We ran r2SCAN+U on molybdenum dioxide(001) surface (Pbcn) and found that its surface formation energy is 1.40 J/m^2.

When the (120) surface of AgCuGaBS4 (P2221) is calculated with r2SCAN+rVV10, the surface formation energy is 0.56 J/m^2.

When the (110) surface of MoO3 (I-42d) is calculated with DFT (r2SCAN), the surface formation energy is 0.42 J/m^2.

We ran DFT (r2SCAN) on ZrCuSi(013) surface (Pnma) and found that its surface formation energy is 2.03 J/m^2.

When Ca₁₅Hf₂Ti₁₃Tc₂O₄₈(011̄) surface (P1) is calculated with DFT (r2SCAN), the surface formation energy is 1.35 J/m^2.

When Ca₄V₂O₉(001) surface (P2₁/m) is calculated with r2SCAN+U, the surface formation energy is 0.49 J/m^2.

We ran DFT (r2SCAN) on calcium orthovanadate(011) surface (Fddd) (remark: perhaps lowered by a distortion) and found that its surface formation energy is 1.00 J/m^2.

When NaScSi₂O₆ pyroxene(111̄) surface is calculated with DFT (r2SCAN), the surface formation energy is 1.01 J/m^2.

When Lu₁₅In₄HfN₂₀(011̄5) surface (R3m) is calculated with DFT (r2SCAN), the surface formation energy is 1.25 J/m^2.

We ran DFT (r2SCAN) on wolframite-type nickel molybdate(120) surface and found that its surface formation energy is 0.89 J/m^2.

When YSc₂Ge₆SbTe₁₂(110) surface (C2/m) is calculated with DFT (r2SCAN), the surface formation energy is 0.27 J/m^2.

When the (0001) surface of KZr2NiIr3PdAl2SbAs (R3m) (no spin) is calculated with DFT (r2SCAN), the surface formation energy is 0.45 J/m^2.